Simulation summary

As3Be2PSn2 (C2, monoclinic) by Boltzmann equation in r2SCAN => share of the lattice thermal conductivity that is tunnelling between modes at 300 K by the Boltzmann equation in r2SCAN 0.12 %, ratio of the best direction's lattice thermal conductivity to the worst's at 300 K by the Boltzmann equation in r2SCAN 1.06, lattice thermal conductivity in its worst direction at 300 K by the Boltzmann equation in r2SCAN 23.48 W/(m K), mean width of the phonons, as a share of their frequency, at 300 K by the Boltzmann equation in r2SCAN 0.40 %, mean lattice thermal conductivity at 300 K by the Boltzmann equation in r2SCAN 24.38 W/(m K)
Ga2InSe4 (Imm2, orthorhombic) by TASK => calculated excess of the least direct gap over the band gap in TASK 0.19 eV